Simulation summary

Within DFT-PBEsol, the band of the Si-O stretch of OH bonded to Si (3 modes per cell) at the reacting site before the step O-H* + SiMe3(NMe2) → O-SiMe3* + HNMe2 on α-quartz SiO2(0001) with 9.7 geminal silanols per nm² (1.4 nm² cell) (remark: such values missed their lab check in r2SCAN+rVV10; less sure, as it couples to atoms that were held) is found to have an intensity-weighted average harmonic wavenumber of 906 cm-1.
The band of the Al-Cl stretch of Cl bonded to Al (one mode per cell) at the reacting site after the step O-AlCl2* + H2O → O-AlCl(OH)* + HCl (earlier: AlCl3 monomer binds at O-H and loses Cl as HCl) on amorphous InGaZnO4 with 6.9 OH per nm² (1.2 nm² cell) was studied in r2SCAN+rVV10 (remark: such values missed their lab check in r2SCAN+rVV10; one small patch, and a learned potential made the glass; noisy force constants; the product may have lower forms), where its band position (harmonic approximation) equals 529 cm-1 and its harmonic freq. (deuterated, H → D) equals 514 cm-1.
Within rev-vdW-DF2, the band of the Si-H stretch of SiH bonded to three Si (2 modes per cell) at the reacting site after the step SiH2Cl2(g) → SiH2Cl* + Cl* (at two bonded surface atoms (bare Si and bare Ge)) on otherwise H-passivated (110) surface of Si (in-plane cell area of 1.3 nm²) (remark: the product may have lower forms) is found to have an intensity-weighted average harmonic wavenumber of 2106 cm-1.
B on Ga's site next to interstitial N in wurtzite GaN (P63mc) (charge -1, Cs symmetry, local vibrational mode: the 3rd highest of 10, shared by the defect's N and B) was studied in DFT-r2SCAN, where its harmonic wavenumber ν̃ equals 823 cm-1, its harmonic local-mode frequency with boron-10 substituted for the defect's boron-11 atom equals 835 cm-1 and its harmonic wavenumber after ¹⁴N → ¹⁵N isotopic substitution at the defect N atom equals 817 cm-1.